Simulation summary

MgBeTe2 [I-42d] by the study of doping limits (r2SCAN, against HSE06's band edges) -> n-type Fermi-level limit below EC 0.62 eV, p-type Fermi-level pinning energy above the valence-band maximum -0.29 eV, doping limit (lesser of n-type and p-type) -0.29 eV
CdAl4Sb4S [R3m] by the study of doping limits (r2SCAN+rVV10, against HSE06's band edges) -> n-type Fermi-level limit below EC 0.56 eV, p-type Fermi-level pinning energy above the valence-band maximum 0.04 eV, doping limit (lesser of n-type and p-type) 0.04 eV
Au2SnF8 [P-1] by the study of doping limits (r2SCAN+rVV10, against HSE06's band edges) -> n-type Fermi-level limit below EC 0.14 eV
AgGa2AsSe2 [I-4m2] by the study of doping limits (r2SCAN, against HSE06's band edges) -> n-type Fermi-level limit below EC 0.11 eV, p-type Fermi-level pinning energy above the valence-band maximum 0.09 eV
ilmenite-type CdTiO3 by the study of doping limits (r2SCAN, against HSE06's band edges) -> n-type Fermi-level limit below EC 0.88 eV, p-type Fermi-level pinning energy above the valence-band maximum 1.70 eV
Mg2Si2As3P [C2] by the study of doping limits (r2SCAN, against HSE06's band edges) -> n-type Fermi-level limit below EC -0.05 eV, p-type Fermi-level pinning energy above the valence-band maximum 0.12 eV
Li2ZrN2 [P-3m1] by the study of doping limits (r2SCAN+rVV10, against HSE06's band edges) -> n-type Fermi-level limit below EC 0.03 eV
α-Ga4GeO8 [C2/m] by the study of doping limits (r2SCAN, against HSE06's band edges) -> n-type Fermi-level limit below EC 0.37 eV, p-type Fermi-level pinning energy above the valence-band maximum 2.17 eV
K2SnSb2Se6 [P-3] by the study of doping limits (r2SCAN+rVV10, against HSE06's band edges) -> n-type Fermi-level limit below EC -0.018 eV
InRhO3 [P21/c] by the study of doping limits (r2SCAN, against HSE06's band edges) -> n-type Fermi-level limit below EC 0.535 eV, p-type Fermi-level pinning energy above the valence-band maximum -0.80 eV
NaGe3SbTe5 [R3m] by the study of doping limits (r2SCAN+rVV10, against HSE06's band edges) -> n-type Fermi-level limit below EC 0.903 eV, p-type Fermi-level pinning energy above the valence-band maximum 0.22 eV
Mg2CdWO6 [R3] by the study of doping limits (r2SCAN, against HSE06's band edges) -> n-type Fermi-level limit below EC 0.73 eV